Computed values

formula; case; functional; remark; log₁₀ of the net reaction rate per surface site (s⁻¹) at 150 °C, side reactions ignored; log₁₀ of the net reaction rate per surface site (s⁻¹) at 250 °C, side reactions ignored; log₁₀ of the net reaction rate per surface site (s⁻¹) at 350 °C, side reactions ignored
a-SiO2 with a surface OH coverage of 4.1 per nm²; "reaction O-H* + GaCl3 → O-GaCl2* + HCl at a full inhibitor layer of (dimethylamino)trimethylsilane (bound by SiMe3(NMe2) + H* → SiC3H9* + C2H7N; 2.8 per nm²), less one molecule per cell,, in-plane cell area 1.45 nm², pressure of the gas 10 Pa"; transition-state theory on HSE06-D3(BJ)//r²SCAN+rVV10; "not checked against measurements; one patch of a glass that a learned potential made; the slab has a lower form; with estimated vibrations"; 1.7; 1.5; 1.1